Calculated properties

1. La2CuO2 [I4/mmm], on the lattice of La2ZnO2: r2SCAN (remark: doubtful) phonon-limited basal-plane resistivity at room temperature 47.11 μΩ cm, mean free path l_e of conduction electrons at room temperature 4.623 nm
2. Ca3CuAg2 [P4/mmm]: r2SCAN phonon-limited basal-plane resistivity at room temperature 13.06 μΩ cm, phonon-limited resistivity along the c axis at room temperature 12.57 μΩ cm, λ 0.413, mean free path l_e of conduction electrons at room temperature 8.213 nm
3. AgNiTe2 [R-3m]: r2SCAN phonon-limited basal-plane resistivity at room temperature 26.67 μΩ cm, phonon-limited resistivity along the c axis at room temperature 35.72 μΩ cm, λ 0.706, mean free path l_e of conduction electrons at room temperature 4.327 nm
4. Mg2CuSn [P4/mmm], on the lattice of Mg2AuSn: r2SCAN (remark: doubtful) phonon-limited basal-plane resistivity at room temperature 10.20 μΩ cm, phonon-limited resistivity along the c axis at room temperature 11.65 μΩ cm, λ 0.612, mean free path l_e of conduction electrons at room temperature 9.009 nm
5. Ga3Sb2 [P-3m1]: r2SCAN phonon-limited basal-plane resistivity at room temperature 32.91 μΩ cm, phonon-limited resistivity along the c axis at room temperature 30.69 μΩ cm, λ 0.711, mean free path l_e of conduction electrons at room temperature 5.975 nm
6. RuPt2 [I4/mmm]: r2SCAN phonon-limited basal-plane resistivity at room temperature 9.888 μΩ cm, phonon-limited resistivity along the c axis at room temperature 14.84 μΩ cm, λ 0.501, mean free path l_e of conduction electrons at room temperature 4.949 nm
7. NbTa2W3 [P-3m1]: r2SCAN phonon-limited basal-plane resistivity at room temperature 8.135 μΩ cm, phonon-limited resistivity along the c axis at room temperature 8.462 μΩ cm, λ 0.508, mean free path l_e of conduction electrons at room temperature 9.628 nm
8. AlSc2Zr [P4/mmm], on the lattice of MgSc2Zr: PBEsol phonon-limited basal-plane resistivity at room temperature 55.55 μΩ cm, phonon-limited resistivity along the c axis at room temperature 101.6 μΩ cm, λ 0.511, mean free path l_e of conduction electrons at room temperature 2.556 nm
9. SrAuGa3 [I4mm], on the lattice of SrNiGa3: r2SCAN phonon-limited basal-plane resistivity at room temperature 13.05 μΩ cm, phonon-limited resistivity along the c axis at room temperature 17.11 μΩ cm, λ 0.450, mean free path l_e of conduction electrons at room temperature 9.708 nm
10. Ti2ZnN [P63/mmc]: PBEsol phonon-limited basal-plane resistivity at room temperature 27.33 μΩ cm, phonon-limited resistivity along the c axis at room temperature 47.55 μΩ cm, λ 0.423, mean free path l_e of conduction electrons at room temperature 5.132 nm
11. SrAu2In [R-3m]: r2SCAN phonon-limited basal-plane resistivity at room temperature 12.78 μΩ cm, phonon-limited resistivity along the c axis at room temperature 46.08 μΩ cm, λ 0.624, mean free path l_e of conduction electrons at room temperature 7.215 nm
12. HfTi2C2N [P3m1]: r2SCAN phonon-limited basal-plane resistivity at room temperature 11.41 μΩ cm, phonon-limited resistivity along the c axis at room temperature 19.63 μΩ cm, λ 0.304, mean free path l_e of conduction electrons at room temperature 11.35 nm
13. Zr2NbMoC3 [R3m], on the lattice of Ta2NbMoC3: PBEsol phonon-limited basal-plane resistivity at room temperature 25.71 μΩ cm, phonon-limited resistivity along the c axis at room temperature 121.1 μΩ cm, λ 0.458, mean free path l_e of conduction electrons at room temperature 4.857 nm
14. NbWC [P4/nmm]: r2SCAN phonon-limited basal-plane resistivity at room temperature 30.44 μΩ cm, phonon-limited resistivity along the c axis at room temperature 26.36 μΩ cm, λ 1.142, mean free path l_e of conduction electrons at room temperature 3.685 nm
15. AgCu2SiS4 [I-42m]: r2SCAN phonon-limited basal-plane resistivity at room temperature 84.56 μΩ cm, phonon-limited resistivity along the c axis at room temperature 113.6 μΩ cm, λ 0.414, mean free path l_e of conduction electrons at room temperature 2.695 nm
16. HfNbMo3 [R3m], on the lattice of TaNbMo3: r2SCAN phonon-limited basal-plane resistivity at room temperature 10.21 μΩ cm, phonon-limited resistivity along the c axis at room temperature 12.53 μΩ cm, λ 0.361, mean free path l_e of conduction electrons at room temperature 8.997 nm
17. Sc2AsTe [R-3m]: r2SCAN phonon-limited basal-plane resistivity at room temperature 19.89 μΩ cm, phonon-limited resistivity along the c axis at room temperature 47.18 μΩ cm, λ 0.258, mean free path l_e of conduction electrons at room temperature 7.664 nm
18. ZrTi3B2S2 [P3m1]: r2SCAN phonon-limited basal-plane resistivity at room temperature 20.88 μΩ cm, phonon-limited resistivity along the c axis at room temperature 124.8 μΩ cm, λ 0.369, mean free path l_e of conduction electrons at room temperature 4.982 nm
19. tungsten tetraboride (WB4) [P6_3/mmc]: PBEsol phonon-limited basal-plane resistivity at room temperature 29.22 μΩ cm, phonon-limited resistivity along the c axis at room temperature 5.392 μΩ cm, λ 0.201, mean free path l_e of conduction electrons at room temperature 26.92 nm
20. ordered W0.4Mo0.6N [P-6m2]: PBEsol (remark: doubtful) phonon-limited basal-plane resistivity at room temperature 26.56 μΩ cm, phonon-limited resistivity along the c axis at room temperature 24.14 μΩ cm, λ 1.360, mean free path l_e of conduction electrons at room temperature 2.410 nm
21. Ta2NbIn [P4/mmm], on the lattice of Zr2NbIn: PBEsol phonon-limited basal-plane resistivity at room temperature 35.31 μΩ cm, phonon-limited resistivity along the c axis at room temperature 87.84 μΩ cm, λ 0.476, mean free path l_e of conduction electrons at room temperature 4.379 nm
22. Zr2CN [P3m1]: PBEsol phonon-limited basal-plane resistivity at room temperature 15.53 μΩ cm, phonon-limited resistivity along the c axis at room temperature 21.36 μΩ cm, λ 0.514, mean free path l_e of conduction electrons at room temperature 7.707 nm
23. W5Mo [P4/mmm], on the lattice of Nb5Mo: PBEsol phonon-limited basal-plane resistivity at room temperature 8.180 μΩ cm, phonon-limited resistivity along the c axis at room temperature 8.480 μΩ cm, λ 0.345, mean free path l_e of conduction electrons at room temperature 12.12 nm
24. Sc2GeSe [R-3m]: PBEsol phonon-limited basal-plane resistivity at room temperature 22.02 μΩ cm, phonon-limited resistivity along the c axis at room temperature 25.82 μΩ cm, λ 0.162, mean free path l_e of conduction electrons at room temperature 14.78 nm
25. Cu5Sn [R32]: r2SCAN phonon-limited basal-plane resistivity at room temperature 7.510 μΩ cm, phonon-limited resistivity along the c axis at room temperature 7.596 μΩ cm, λ 0.309, mean free path l_e of conduction electrons at room temperature 15.09 nm; vs expt.: Cu5Sn (phase not stated): resistivity = 27.5 μΩ cm (298 K)
26. BaPdInSi2 [I4mm]: r2SCAN phonon-limited basal-plane resistivity at room temperature 39.79 μΩ cm, phonon-limited resistivity along the c axis at room temperature 31.59 μΩ cm, λ 0.568, mean free path l_e of conduction electrons at room temperature 6.487 nm
27. Nb2Pt [I4/mcm], on the lattice of Nb2Co: PBEsol phonon-limited basal-plane resistivity at room temperature 51.05 μΩ cm, phonon-limited resistivity along the c axis at room temperature 53.09 μΩ cm, λ 0.826, mean free path l_e of conduction electrons at room temperature 2.038 nm
28. Ti6Al2As [P-62m]: r2SCAN phonon-limited basal-plane resistivity at room temperature 123.4 μΩ cm, phonon-limited resistivity along the c axis at room temperature 15.22 μΩ cm, λ 0.253, mean free path l_e of conduction electrons at room temperature 4.994 nm
29. HfGa2Al [I4/mmm], on the lattice of TaGa2Al: PBEsol phonon-limited basal-plane resistivity at room temperature 9.753 μΩ cm, phonon-limited resistivity along the c axis at room temperature 9.445 μΩ cm, λ 0.221, mean free path l_e of conduction electrons at room temperature 15.99 nm
30. PdCu5 [P-62m]: PBEsol phonon-limited basal-plane resistivity at room temperature 2.673 μΩ cm, phonon-limited resistivity along the c axis at room temperature 3.382 μΩ cm, λ 0.144, mean free path l_e of conduction electrons at room temperature 29.02 nm
31. AlB [R3m]: PBEsol phonon-limited basal-plane resistivity at room temperature 7.320 μΩ cm, phonon-limited resistivity along the c axis at room temperature 7.335 μΩ cm, λ 0.530, mean free path l_e of conduction electrons at room temperature 13.96 nm
32. Zr2GaC [R3m]: r2SCAN (remark: doubtful: the cell's symmetry or starting geometry may have kept it from a lower structure) phonon-limited basal-plane resistivity at room temperature 24.40 μΩ cm, phonon-limited resistivity along the c axis at room temperature 168.5 μΩ cm, λ 0.530, mean free path l_e of conduction electrons at room temperature 6.772 nm